* molybdenum silicide (MoSi2) (No. 139), substitutional nickel on the silicon site: PBEsol (remark: not checked against measurements; it's magnetic in only some functionals) relative formation energy of Ni (most stable site = 0) under extreme Mo-rich conditions, at which a native defect forms at no energy cost 0.00 eV, relative formation energy of Ni (most stable site = 0) under extreme Si-rich conditions, at which a native defect forms at no energy cost 4.40 eV, ΔEf relative to the most stable Ni site (midpoint chemical potentials) 0.09 eV
* CuAl (C2/m), Ni on Al's site, the 4i Al site whose nearest neighbor is Cu at 2.50 Å, cell with β = 125°: RPBE (remark: not checked against measurements) relative formation energy of Ni (most stable site = 0) under extreme Cu-rich conditions, at which a native defect forms at no energy cost 1.44 eV, relative formation energy of Ni (most stable site = 0) under extreme Al-rich conditions, at which a native defect forms at no energy cost 2.23 eV, ΔEf relative to the most stable Ni site (midpoint chemical potentials) 1.84 eV